CCSD(T)//ωB97X-D3(BJ) gives gaseous HfOBr (name: bromooxohafnium) (remark: not checked against measurements) a vertical ionization energy of 7.62 eV, an adiabatic ionization energy of 7.56 eV, a vertical electron affinity of 2.06 eV, an adiabatic electron affinity of 2.16 eV and an anion vertical detachment energy of 2.22 eV.

hybrid DFT (HSE06) predicts that W$_{\mathrm{i}}$ in 3R-MoS$_{2}$ (remark: a lower state may be missing; a further charge may be stable; this method missed its lab check) has a highest stable charge of 2 e and a lowest stable charge of 0.00 e.

transition-state theory on RPBE with PBEsol's prefactor gives an Ir adatom on Ir(110) (remark: the same calculation in r2SCAN+rVV10 missed its lab check on barriers) a rate per path of hopping in the second easiest direction (25 °C) of 2.9e-11 s⁻¹, a rate per path of hopping in the second easiest direction (100 °C) of 1e-06 s⁻¹, a rate per path of hopping in the second easiest direction (250 °C) of 0.15 s⁻¹ and a rate per path of hopping in the second easiest direction (400 °C) of 110 s⁻¹.

rev-vdW-DF2//r2SCAN+rVV10 gives the reaction TiCl3* + F* + SiCl4(g) → TiCl4* + SiFCl3(g) at a top Ti atom (originally bonded to 4 O and 2 F) on fluorinated anatase TiO$_{2}$(101) at an F density of 10.3 per nm² (surface area of 1.16 nm² per cell) (remark: not checked against measurements; a state may be metastable) a reaction energy of the ligand's uptake of -0.20 eV.

r2SCAN+rVV10 gives the reaction Hf-N + H2O → Hf-OH + H-N of one molecule with one Hf-N bond in Hf$_{2}$Si$_{2}$O$_{5}$N$_{2}$ glass (at one 2.17 Å bond picked as typical, with the attacked Hf bonded to 3 N and 5 O, and the leaving N to 1 Si and 3 Hf at angles of 90°, 109° and 125° to the bond) (remark: this method missed its lab check on reaction energies; a learned potential made the glass; other bonds change too; the search is unsure in glasses with a metal; the attacked bond doesn't fully break) a reaction energy (from the free gas and the empty glass, negative if favourable) of 0.28 eV.

DFT (r2SCAN) predicts that the 21 O atoms (those within 4 Å of the defect) at an O vacancy holding one H (charge -1; as H on metal; the missing O was bonded to 1 In and 3 Zn; nearest metals In at 1.6 Å, In at 1.8 Å, Zn at 2.0 Å, Zn at 3.6 Å and In at 3.9 Å) in InGaZnO$_{4}$ (amorphous, quench rate = 270 K/ps) (remark: not checked against measurements; a learned potential made the glass; metals trap two of the electrons, and in HSE06 such forms are almost never as stable as charge +1; includes a lasting rearrangement of the glass; without the cell's charged background, about 0.2 eV higher per unit of positive charge) has a mean initial-state O 1s binding-energy shift (relative to the same atoms without the defect) of 0.07 eV.

r2SCAN+rVV10 predicts that an unsupported 8-cation-layer (101) slab cleaved from ferroelectric o-ZrO$_{2}$ (Pca21) (biaxially strained by +1.5%, bare surfaces, polar axis [001]) (remark: not checked against measurements; it may have no barrier to the lower form; only metastable) has an effective coordination number in cation layer 7 (counted from the polarization's positive face) of 5.8 and an effective coordination number in cation layer 8 (counted from the polarization's positive face) of 5.0.

HSE06//r2SCAN+rVV10 predicts that the reaction H(surface) + 1/2 F2(g) → F(surface) + 1/2 H2(g) on Si$_{0.5}$Ge$_{0.5}$(100)-(2×1), one H on each dimer atom, with 3.3 H nm⁻² subsequently substituted by F (surface area of 1.23 nm² per cell) (remark: r2SCAN+rVV10 missed its lab check on metals; one random arrangement of the alloy) has a mean reaction energy (from zero up to this coverage) of -3.75 eV.